DFT results

Compound, Space group, Theory, Calculated direct band gap [eV]
monoclinic Hf1 I2 Se2, No. 12, HSE06 hybrid DFT, 2.10
NaCa2ScO4, Cmmm, HSE06 hybrid DFT, 5.57